DFT results

Q: What does PET-OMAD-S (machine-learned potential) give for ZrZn3 in I4/mmm?
A: The ΔH$_{f}$ is -0.23 eV/atom.

Q: What does LDA give for Mn$_{2}$As in P4/nmm, #129 (remark: doubtful: it includes the strain energy of another functional's geometry)?
A: The ΔH$_{f}$ is -0.03 eV/atom.

Q: What does PBEsol give for CoTi in Pm$\bar{3}$m, #221 (remark: doubtful)?
A: The magnetic moment per atom is 0.37 μB per atom.

Task: estimate the PBEsol result for Ni3SO6 in R3 (remark: not the ground state).
Answer: ΔH$_{f}$ -0.72 eV/atom

Task: estimate the PBE result for InGa$_{4}$P$_{2}$Sb$_{3}$ in R3m, #160 (remark: doubtful).
Answer: electronic density of states near the Fermi level (within about 0.2 eV) 0.030 states/eV per atom

Task: estimate the rev-vdW-DF2 result for ordered Sc$_{0.5}$In$_{0.5}$N in R$\bar{3}$m, #166.
Answer: lowest zone-center optical phonon frequency (negative if imaginary) 132.1 cm^-1

Task: estimate the PBE result for Cd$_{2}$HgS$_{2}$Se in Imm2, #44 (remark: doubtful: the gap is so narrow that the bands may be inverted).
Answer: hole effective mass (harmonic mean over directions) 0.085 m_0

Task: estimate the PBE result for Pb$_{3}$S$_{2}$Se in P$\bar{3}$m1, #164 (remark: doubtful: it includes the strain energy of another functional's geometry).
Answer: ΔH$_{f}$ -0.54 eV/atom

Q: What does PBE give for NaLi$_{2}$F$_{3}$ in I4/mmm, #139 (-1% uniaxial strain along [001])?
A: The mean strain normal to the load axis is 0.265 %.

Q: What does HSE06@PBE give for hexagonal Lu$_{2}$O$_{3}$ (-1.5% biaxial strain in the (0001) plane)?
A: The calculated bandgap is 5.89 eV.
Measurements on unstrained Lu2O3 (Ia-3) find a band gap of 5.5 eV.

Q: What does HSEsol give for β-MoSi$_{2}$ in P6$_{2}$22, #180 (+3% biaxial strain in the (0001) plane, other dimensions held)?
A: The calculated smallest direct gap is 0.902 eV.

Q: What does GW (G₀W₀@PBE) give for Sc$_{2}$O$_{2}$Se in I4/mmm, #139?
A: The calculated bandgap is 2.59 eV.